{"formula": "Hf4Sn2SiGeO16", "sg": "P-4m2, tetragonal", "xc": "r²SCAN", "remark": "doubtful: the cell and its end members may not have kept one structure", "enthalpy of mixing ΔH_mix from the I-4m2 end members Hf2SnSiO8 and Hf2SnGeO8 [meV/atom]": 1.012}